We ran r2SCAN + T-matrix and Boltzmann transport on a $\mathrm{Ti_{Si}}$ center in 4H-silicon carbide (4H phase, k-type Si position, uncharged, defect conc. 1E20/cm3, directional avg.) (remark: this method missed its lab check) and found that its thermal conductivity (lattice part, 200 K) is 426 W m-1 K-1, its thermal conductivity (lattice part, 400 K) is 169 W m-1 K-1 and its thermal conductivity (lattice part, 600 K) is 110 W m-1 K-1.